TiSi2(001) (Strukturbericht C54, clean surface), surface Ti atom (bonded to 2 H and 8 Si, and to Si of the adsorbate; 0.1 Å above the adsorbate-free surface's top heavy atom) beside reacted trisilylamine (split into H8NSi3 (on Si and Ti) and H (on Si and Ti)), surface concentration Γ = 0.64 nm⁻² / RPBE ΔSCF on r2SCAN+rVV10 geometries (remark: its lab check passed, but had no case like this; the thin slab distorts; the surface is metastable, as it has a lower form; its calibration, in a metal, may not carry over; other products may be lower) / titanium 2p3/2 electron binding energy below the Fermi level after calibration against a single experimental peak: 454.01 eV